| Crystal | Space group | Functional | Volume [Å³/atom] |
|---|---|---|---|
| Mg2HfIn3 | Cmmm | r2SCAN meta-GGA | 21.5 |
| GdErO2Br2 | P4mm | r²SCAN+rVV10 | 20.0 |
| YNi4CuSn2 | R-3m | r2SCAN meta-GGA | 15.6 |
| K3CuGe4 | Pmmn | r2SCAN meta-GGA | 29.2 |